Calculated properties

Within PBE+U, K2MgVF7 [Imma] is found to have a net magnetization of 0.18 Bohr magnetons per atom.
Within r2SCAN, Ag2NiAl [P3m1] (at 2.5 GPa) is found to have a lattice parameter a of 2.821 angstrom, a c-axis length of 8.508 angstrom, a ρ_calc of 8.538 g/cm3, an avg. NN distance r_NN of 2.551 angstrom and an avg. NN distance at the Ni site (3 neighbors) of 2.383 angstrom.
Sr2RuZrO6 [P4/mmm] was studied in MACE-MPA-0 (machine-learned potential), where its Hill-averaged shear modulus G_H equals 74.10 GPa, its aggregate Young's modulus Y (VRH) equals 191.9 GPa, its stiffness matrix element C11 equals 279.4 GPa, its stiffness matrix element C12 equals 92.02 GPa, its stiffness matrix element C13 equals 90.89 GPa and its stiffness matrix element C33 equals 299.1 GPa.
Within PBEsol, Ca2TiSnO6 [I4/m] (at 8 GPa) is found to have an atomic volume of 11.3 Å³/atom.
YAlN2 [C2/m] was studied in revTPSS, where its electron effective mass equals 0.31 m_e.
Within PBEsol, Na6S5O [P31m] ((0001) biaxial strain, ε = +1.2%) is found to have a calculated minimum direct band gap of 1.209 eV.
CsRbPb2Cl6 [P4/mmm] was studied in PET-MAD-S 1.6 (machine-learned potential), where its atomic volume equals 36.3 Å³/atom.
Within PET-OMAD-S (machine-learned potential), SiSn [P3m1] (remark: without LO-TO splitting) is found to have a top zone-centre optical mode of 435 cm-1.